* cubic Ti2IrCu [Fm-3m, #225]: DFT (r2SCAN) Fermi-level density of states 0.95 per eV per atom
* orthorhombic MgRuSn [Imma, #74], 119Sn Mössbauer effect: DFT (r2SCAN) δIS (Sn, rel. to CaSnO3 or SnO2) 1.76 mm/s, quadrupolar splitting for Sn -2.90 mm/s, tin electric field gradient (Vzz) 34.6 ×10²¹ V/m², asymmetry parameter of the electric field gradient at Sn 0.23